[PET-OMAD-S (machine-learned potential)] MgCd3Hg2S6 in P3m1: lowest optical-branch frequency at the BZ center (negative for an imaginary mode) = 20.10 cm-1
[GGA-PBEsol] Sr2LiNa3O4 in Cm, #8, -1% biaxial strain parallel to (100): lowest optical-branch frequency at the BZ center (negative for an imaginary mode) = 95.42 cm-1, direction-averaged optical dielectric constant = 3.426, n∞ (orientational average) = 1.851
[PET-OMAD-S (machine-learned potential)] AlNaSe2 in I-42d, #122: lowest optical-branch frequency at the BZ center (negative for an imaginary mode) = 54.02 cm-1
[MACE-MPA-0 (machine-learned potential)] CdNaClBr2 in P21/m, #11: lowest optical-branch frequency at the BZ center (negative for an imaginary mode) = 38.67 cm-1